DFT results

cubic inverse perovskite Ba3NSb was studied in PBE0, where its calculated minimum direct energy gap equals 1.281 eV.
Within PBE, ordered Ga0.75Al0.25P0.25Sb0.75 (Cm) is found to have an average nearest-neighbor distance at the 4-coordinate Sb site of 2.672 angstrom.
Within PBE, InScSi2O7 (C2) (remark: doubtful: it includes the strain energy of another functional's geometry) is found to have a heat of formation of -2.7 eV atom⁻¹.
Within GW (G₀W₀@PBE), rubidium chloride (Fm-3m) (on the lattice of KCl) is found to have a calculated band-gap energy of 8.2 eV. In the lab, unstrained RbCl (rock salt, Fm-3m) shows a band gap of 8.5 eV (mostly low-temperature values).
Within r2SCAN, La2LuAl3O9 (Cmmm) (at 1.5 GPa) is found to have a d_max from Al to its first coordination shell of 1.890 angstrom and a volumetric change of -0.683 %.
orthorhombic silver sulfate (Fddd) was studied in mBJ, where its electron effective mass m* equals 0.57 m₀.
Within SCAN, LaBiSc2O6 (R32) is found to have a calculated band-gap energy of 2.0 eV.
Within PBE, Ta2S5 (Pmmn) is found to have a cell volume per atom of 32 Å³/atom.
Within r2SCAN, GaSb2 (Pa-3) is found to have a lowest zone-centre optic mode frequency (negative when imaginary) of 34.84 cm-1.
ruthenium diselenide (Pnnm) (-1.6% uniaxial strain along [010]) was studied in PBEsol (remark: doubtful), where its ⟨ε_∞⟩ equals 19.31 and its n_∞ (orientational average) equals 4.394.
Within PBEsol, CoNi3Ge2Si2 (Pm) (+1.5% biaxial strain in the (001) plane) is found to have a unit-cell parameter a of 5.363 angstrom, a cell length b of 3.312 angstrom, a c-axis length of 5.643 angstrom, a crystallographic density D_x of 7.229 g/cm³, a mean distance to the closest neighbouring atom of 2.299 angstrom and a shortest Ni–neighbor distance in the first coordination shell of 2.290 angstrom.
Within PBEsol, ordered Cd0.5Zn0.5Sc2O4 (F-43m) is found to have a heat of formation of -3.0 eV atom⁻¹.